First-principles data

When the reaction Ga(HCOO)2* + F* → Ga vacancy + GaF(HCOO)2(g) at a top Ga atom (originally bonded to 5 F) on five-coordinate site of GaF<sub>3</sub>(01-12) (2.01 nm² cell) is calculated with RPBE//r2SCAN+rVV10 (remark: not checked against measurements; a state may be metastable), the etch product desorption energy is 2.03 eV. When adsorbed layer of I atoms on Si-terminated NiSi<sub>2</sub>(111) (1.15 nm² cell) is calculated with optB88-vdW//rev-vdW-DF2 (remark: not checked against measurements), the adlayer formation energy per adsorbate at 6.1/nm², with gas-phase I2 as the reference state is -1.23 eV, the adlayer formation energy per adsorbate at 6.9/nm², with gas-phase I2 as the reference state is -1.18 eV and the adlayer formation energy per adsorbate at 7.8/nm², with gas-phase I2 as the reference state is -1.16 eV. When the reaction Ti(C6H6)* → Ti(cyclo[CCHCHCHCHCH])* + H* on Si-terminated C49-TiSi2(021) (axes a < c < b) is calculated with RPBE//rev-vdW-DF2 (remark: this method puts whole depositions too far uphill), the ΔE<sub>rxn</sub> (species adsorbed separately) is 0.51 eV. When the isolated neutral Cl–Cd diatomic system (lowest electronic state found, the interaction energy over the bare nuclei's repulsion) is calculated with scalar-relativistic r2SCAN (remark: not checked against measurements), the V(r)/[Z₁Z₂e²/(4πε₀r)] at a separation of 0.7 Å is 0.0310, the V(r)/[Z₁Z₂e²/(4πε₀r)] at a separation of 0.8 Å is 0.0211, the V(r)/[Z₁Z₂e²/(4πε₀r)] at a separation of 0.9 Å is 0.0145, the V(r)/[Z₁Z₂e²/(4πε₀r)] at a separation of 1 Å is 0.0102, the V(r)/[Z₁Z₂e²/(4πε₀r)] at a separation of 1.1 Å is 0.00728 and the V(r)/[Z₁Z₂e²/(4πε₀r)] at a separation of 1.2 Å is 0.00524. We ran ωB97M-V/SMD//B3LYP-D4 on the TS1 structure on the aqueous-phase pathway for In–O scission of In(OH)<sub>2</sub>(H<sub>2</sub>O)-OIn(OH)<sub>2</sub>(H<sub>2</sub>O) (a molecular model of In<sub>2</sub>O<sub>3</sub>) by the HF<sub>2</sub>⁻ anion (3 further explicit waters, etchant at 1 mol/L, a path on which the metal first binds the new group; at this point: In-F forms) and found that its In-O Wiberg bond order (bond to the leaving group) is 0.43, its IAO-derived charge of the indium center is 1.62 e, its leaving O atom charge (IAO) is -0.92 e and its Wiberg bond index (WBI) for the incipient In–F bond is 0.09. We ran RPBE//r2SCAN+rVV10 on the etch step (*Si)3SiBr + Br(g) → (*Si)2SiBr2 + *Si• (Br• breaking the Si-Si back bond) on Br-terminated Si(111) with one Br per top-layer Si atom (1.15 nm² cell) (remark: r2SCAN+rVV10 missed its lab check on barriers; a higher saddle may lie on the way; a ligand bridges two atoms, which the equation doesn't show; a lower path may exist; its electronic state is in doubt; other bonds change too; semilocal DFT tends to lower or remove radicals' barriers; the product isn't quite the equation's; the saddle covers only part of the step) and found that its E<sub>a</sub>,rev is 0.45 eV. We ran LAK on r2SCAN geometries on a Zn atom (bonded to 5 O; 2.89 Å from the defect) at interstitial H (charge -1; as H on metal; nearest metals Zn at 1.6 Å, In at 1.9 Å, Zn at 2.9 Å, In at 3.1 Å and Ga at 3.2 Å) in InGaZnO<sub>4</sub> quenched into the amorphous state at 270 K ps⁻¹ (remark: such values missed their lab check; a learned potential made the glass; usually not the lowest form at this charge) and found that its ⁶⁷Zn quadrupolar coupling constant C_Q is 16.5 MHz. When SiFI* → SiF* + I* on the Si-terminated (10-11) surface of hexagonal MoSi<sub>2</sub> is calculated with harmonic transition-state theory on RPBE//rev-vdW-DF2 (remark: the surface itself rearranges), the log10(k<sub>f</sub>/s⁻¹) at 200 °C is 9.2, the log10(k<sub>f</sub>/s⁻¹) at 300 °C is 9.8, the log10(k<sub>f</sub>/s⁻¹) at 400 °C is 10.2 and the log₁₀(k_−1/s⁻¹), reverse step, per site with θ = 1 for each reacting adsorbate, T = 300 °C is 5.5. When the isolated neutral Xe–Bi diatomic system (lowest electronic state found, spin-unrestricted) is calculated with scalar-relativistic r2SCAN, the expectation value of the S² operator with the atoms 0.4 Å apart is 0.75, the expectation value of the S² operator with the atoms 0.45 Å apart is 0.75, the expectation value of the S² operator with the atoms 0.5 Å apart is 0.75, the expectation value of the S² operator with the atoms 0.6 Å apart is 0.76, the expectation value of the S² operator with the atoms 0.7 Å apart is 3.76 and the expectation value of the S² operator with the atoms 0.8 Å apart is 1.50. When an O atom (neighbours Ga at 1.83 Å (which has 4 O), Ga at 1.92 Å (4 O), In at 2.12 Å (5 O); 3.94 Å from the defect) at an O vacancy (charge +2; the missing O was bonded to 1 In and 2 Ga; nearest metals Ga at 1.7 Å, Ga at 1.8 Å, In at 2.1 Å, Ga at 3.0 Å and Ga at 3.2 Å) in a-InGaO (In:Ga = 1:1) is calculated with LAK with a full core hole on r2SCAN geometries (remark: such values missed their lab check; a learned potential made the glass), the O K-edge onset energy relative to that of the same atom in the defect-free cell is 0.38 eV and the ΔE<sub>centroid</sub> (O K-edge XAS, relative to the same atom without the defect) is -0.33 eV. We ran r2SCAN meta-GGA on the N<sub>O</sub>-Cu<sub>i</sub> associate in alpha-quartz SiO<sub>2</sub> in P3<sub>2</sub>21 (charge +2, C1 symmetry, local vibrational mode: the only one, in a phonon gap) (remark: its lab check passed, but had no case like this) and found that its harmonic vibrational frequency is 958 cm⁻¹ and its harmonic LVM frequency (defect nitrogen as ¹⁵N instead of ¹⁴N) is 937 cm⁻¹. When a Ga atom (bonded to 5 O; 2.43 Å from the defect) at interstitial H (charge +1; as a hydroxyl; nearest metals Ga at 2.4 Å, Ga at 2.4 Å, Zn at 2.4 Å, Ga at 2.7 Å and Zn at 2.8 Å) in amorphous In-Ga-Zn oxide (In:Ga:Zn = 1:2:1) is calculated with HSE06 on r2SCAN geometries (remark: such values missed their lab check; a learned potential made the glass), the C_Q (e²qQ/h) of ⁷¹Ga is 14.4 MHz. We ran r2SCAN on r2SCAN+rVV10 geometries on paired Y_Zr and V_O at the 180° DW on (100) in o-ZrO<sub>2</sub> (Pca2_1) (with the tetragonal pattern reversed and the polar layers in register, charge +1, defect at (0, 0, 0) and (0.25, -0.25, -0.25) of the non-polar parent's cell, 3-fold O site, one defect per 51 Å² of wall) (remark: not checked against measurements; the wall slides freely from some places; the wall is held partway through a step, so it depends on the defects' spacing; uncorrected for its images' field, which can attract the wall) and found that its defect binding energy at the domain wall, where positive values favor binding is 0.906 eV. We ran r2SCAN on r2SCAN+rVV10 geometries on an F atom (bonded to B, and to Mo of the surface; one of 3 alike) of intact adsorbed BF3 on pristine Mo(110) (coverage 0.89 per nm²) and found that its ground-state Bader charge of F is -0.85 e, its Bader charge on F in the core-hole state, including the charge of the hole is -0.09 e, its Bader electrons gained by the adsorbate upon core-hole creation (overestimates the charge transfer) is 0.50 and its highest minus lowest initial-state F 1s core-level shift (CLS) among like atoms is 0.22 eV. We ran r2SCAN meta-GGA on an In atom (with a share of the trapped electrons; neighbours O at 2.18, 2.21 and 2.21 Å; nearest metal Zn at 2.65 Å; 3.98 Å from the defect) at an O vacancy holding one H (charge -1; as H on metal; the missing O was bonded to 2 In and 2 Zn; nearest metals Zn at 1.8 Å, Zn at 1.9 Å, In at 2.1 Å, In at 2.5 Å and Zn at 3.6 Å) in amorphous In-Ga-Zn oxide (In:Ga:Zn = 4:2:3) (remark: such values missed their lab check, which had only other elements; a learned potential made the glass; it may ionize in a larger cell; metals trap two of the electrons, and in HSE06 such forms are almost never as stable as charge +1; the sign means little, as η is near 1) and found that its ¹¹⁵In NMR quadrupolar coupling parameter C_Q is 303 MHz and its EFG tensor asymmetry is 0.86. We ran rev-vdW-DF2 on r2SCAN+rVV10 geometries on one Ti atom on freestanding single-layer h-BN with an isolated N monovacancy (remark: the same calculation in r2SCAN+rVV10 missed its lab check) and found that its energy at the top of the pass-through barrier, relative to the atom far from the sheet is -1.37 eV and its transition-state energy of through-layer migration, adatom on the pristine layer as reference is -0.46 eV. When HfO<sub>2</sub> (amorphous, initially bare) after HF adsorption to a surface coverage of 7.5 per square nanometer (1.20 nm² cell) is calculated with RPBE//r2SCAN+rVV10 (remark: a rebuilt layer, which a real surface needn't reach; one patch of a glass that a learned potential made), the vacuum level shift relative to the unmodified surface, referenced to the electrostatic potential deep in the slab is 0.40 eV. We ran TASK on r2SCAN geometries on Al-doped 3C-SiC (F-43m, 7.6×10²⁰ cm⁻³, 1.56% of C sites substituted) (periodic array of neutral dopants, at the undoped r2SCAN lattice, no spin-orbit coupling) (remark: not checked against measurements) and found that its impurity potential seen by holes 0.14 eV from E<sub>V</sub> at a crystal momentum transfer of 0.62 Å⁻¹ (rms matrix element × V<sub>cell</sub>) is 25 eV Å³. We ran harmonic transition-state theory on r2SCAN+rVV10//rev-vdW-DF2 on the elementary step CH<sub>2</sub>CCCHCHCH* + * → CH<sub>2</sub>CCCHCHC* + H* on Rh(211) (remark: the same calculation in rev-vdW-DF2 missed its lab check on barriers; the slab's lower magnetic state isn't used) and found that its log10(k<sub>f</sub>/s⁻¹) at 200 °C is 9.1, its log10(k<sub>f</sub>/s⁻¹) at 300 °C is 9.9, its log10(k<sub>f</sub>/s⁻¹) at 400 °C is 10.4 and its log₁₀(k_−1/s⁻¹), reverse step, per site with θ = 1 for each reacting adsorbate, T = 300 °C is 5.5. We ran ωB97M-V//ωB97X-D3(BJ) on the gas-phase dissociation AlH2(iBu)⁻ → AlH2⁻ + iBu (remark: not checked against measurements) and found that its 0 K dissociation energy is 2.41 eV. We ran DLPNO-CCSD(T)/CBS//B3LYP-D4 plus ωB97M-V/SMD solvation on the aqueous cleavage of the Si-H bond of Si(OSiH3)(SiH3)(OH)-H (a cluster model of silicon with oxygen) by HF (3 further explicit waters, etchant at 1 mol/L, an alternative to the lowest path found, associative path) (remark: this method missed its lab check) and found that its effective activation Gibbs energy at 25 °C (maximum rise above the lowest preceding minimum, reactants included) is 78.5 kJ mol⁻¹. When a single Mo adatom on Ru(0001) with Cu in a quarter of its top layer is calculated with RPBE (remark: the same calculation in r2SCAN+rVV10 missed its lab check on metal adatoms; the added element's arrangement is assumed), the E<sub>b</sub> of the adatom relative to the free atom (negative = bound) is -4.946 eV. When the gas-phase reaction IrCp(CO)(PF3) → IrCp(CO) + PF3 is calculated with a collision-limit estimate on ωB97M-V//PBE0-D3(BJ) (remark: not checked against measurements; a ground state's spin is unsure), the log10 k<sub>∞</sub> (s⁻¹), upper bound, 200 °C is -11.4, the log10 k<sub>∞</sub> (s⁻¹), upper bound, 300 °C is -6.0 and the log10 k<sub>∞</sub> (s⁻¹), upper bound, 400 °C is -2.2. When AlMe3 adsorbed on fluorinated anatase TiO2(001), with 4.7 terminal F per nm² (coverage 0.78 per nm², intact) is calculated with rev-vdW-DF2//r2SCAN+rVV10 (remark: not checked against measurements; the real surface's reconstruction is left out; at best metastable, as a reacted form is lower in r2SCAN+rVV10), the E<sub>ad</sub> with ½ E(Al2Me6) as the gas-phase reference is -0.67 eV. When a C dangling bond (backed by three Si, a C adatom over a second-layer C) near the interface of nitrided SiO2 on the polar faces of 4H-SiC (0.5 Å into the amorphous SiO2 from interface 1, the Si face, (0001), of 4H-SiC against nitrided SiO2, total charge +1, reaction: C-H + H on an anion → bare C + H2) is calculated with HSE06 hybrid DFT (remark: one path at one site in one model; the bonds that change differ from those named; an end point may not be fully relaxed; more than one step, with one saddle converged; the path dips below its start; the reactants have a lower arrangement; this method missed its lab check), the forward barrier height is 1.22 eV. When the reaction Si-CH3 + H2 → Si-H + CH4 of one molecule with one Si-CH3 bond in OSG network (SiCOH) of composition Si<sub>22</sub>C<sub>22</sub>O<sub>33</sub>H<sub>66</sub> with as many CH3 groups as silicon atoms (at one 1.85 Å bond picked as typical, with the attacked Si bonded to 3 O and 1 C, and the leaving C to 3 H and 1 Si at angles of 110°, 111° and 112° to the bond) is calculated with transition-state theory on r2SCAN+rVV10 (remark: not checked against measurements; the glass is a bond-switching model; other bonds change too; may be several orders of magnitude too high; no tunnelling or back reaction), the log10 of the rate constant in s⁻¹ from the pre-reaction complex at 25 °C is -40.5 and the log10 of the rate in s⁻¹, normalized per bond, at the equilibrium gas loading for 1 bar and 25 °C is -46.1. We ran LAK on r2SCAN geometries on an O atom (bonded to 2 In and 1 Zn at 1.95 to 2.13 Å) in amorphous In-Ga-Zn-O (In:Ga:Zn = 2:1:1) (defect-free, quenched sample 7) (remark: such values missed their lab check; a learned potential made the glass) and found that its ¹⁷O quadrupole coupling constant (C_Q) is -2.44 MHz. When the isolated neutral Zn–Rh diatomic system (lowest electronic state found, relative to the separate atoms) is calculated with scalar-relativistic PBE0 (remark: not checked against measurements), the E<sub>int</sub> at R = 2.2 Å is -0.846 eV. When a Cl atom (bonded to Al; accepting an H bond from O) of intact adsorbed AlMe2Cl on TiN(111), with a full layer of O in the places of the next N, and H on one O in three (coverage 1.08 per nm²) is calculated with PBEsol ΔSCF on r2SCAN+rVV10 geometries (remark: its lab check passed, but had no case like this; an idealized termination; the hole is probably overscreened in this small cell), the Cl 2p3/2 core-electron binding energy (CEBE) from E<sub>F</sub> on a scale anchored to one measured line is 199.08 eV. When P on Cu's site in Cu in Fm-3m is calculated with GGA-PBEsol (remark: not checked against measurements), the ΔE<sub>f</sub> relative to the most stable P site is 0.00 eV. We ran HSE06 on r2SCAN geometries on an O atom (bonded to 2 Ga and 2 Zn; 3.47 Å from the defect) at an O vacancy holding one H (charge +1; as H on metal; the missing O was bonded to 2 Ga and 2 Zn; nearest metals Zn at 1.6 Å, Zn at 1.9 Å, Ga at 3.1 Å, Zn at 3.1 Å and Ga at 3.2 Å) in amorphous Ga-Zn oxide (Ga:Zn = 1:1) (remark: such values missed their lab check; a learned potential made the glass; includes a lasting rearrangement of the glass) and found that its ¹⁷O quadrupole coupling constant (C_Q) is -3.50 MHz. We ran B3LYP-D4/C-PCM with no outer waters on the monocation [Se(OH)<sub>3</sub>]⁺ in water solution (trigonal pyramidal, singlet) and found that its length of the O–H bond to the most positive H atom is 0.981 Å, its ZPE is 107.8 kJ mol⁻¹, its harmonic symmetric stretching wavenumber ν<sub>s</sub>(Se–ligand) is 724 cm⁻¹ and its selenium coordination number (CN) is 3.